Calculated properties

PBE0-D3(BJ) run on gas-phase reaction SnMe3(OiPr) → SnHMe3 + Me2CO (remark: not checked against measurements) finished: HTS − H_reactants at 298 K, single step = 186.1 kJ mol⁻¹, STS − S_reactants at 298 K and 1 bar, single step = -14 J/(mol K)
PBEsol (partly with r2SCAN force constants) + T-matrix run on 3C-SiC (F-43m), Ga on Si's site, charge -1 (remark: not checked against measurements; the defect's scattering is probably a little low; a weak resonance can come from the cell's size) finished: resonance frequency for phonon scattering = 5.6 THz